At the rev-vdW-DF2 level, SiHCl2 adsorbed on Si-terminated Mo3Si(110) precovered with 3.7 PF3 per nm² (1.35 nm² cell) shows a d_min(Si–Mo), adsorbate Si to surface Mo of 2.45 Å, a shortest bond from adsorbate Si to surface Si of 2.57 Å, a d_min(H–Mo), adsorbate H to surface Mo of 1.78 Å, a Cl–Si bond distance in the adsorbate of 2.12 Å and a Si–H bond distance in the adsorbate of 1.86 Å.